BaAu2SnSeS3 in P1, triclinic / DFT-PBEsol / m_e* 0.40 m_0
Cd7ZnS8 in Imm2, Hg substituting for Cd (site 3 of 4), 1 in 14 / DFT-HSE06 / theoretical width of the largest electronic gap close to E_F 1.063 eV / theoretical gap between the highest occupied and lowest unoccupied levels 1.063 eV
Pd6SiSb2 in P31m, trigonal, Pb dopant on a Sb site (Pb_Sb), site fraction 1/12 / SevenNet-0 (machine-learned potential) / substitution energy 0.49 eV
MgNi2In in P63/mmc, (10-10) surface, 7.4 Å film / DFT (LDA) / surface energy 2.21 J/m²